Simulation summary

Al₅Hf₃HgNb₆ (Pmc2₁), distant pair
functional: r2SCAN
minimum Hg–Hg separation: 4.016 angstrom

As₁₀B₂₃Hg₂P₁₀Sb₅ (P1), near configuration
functional: r2SCAN
minimum Hg–Hg separation: 2.893 angstrom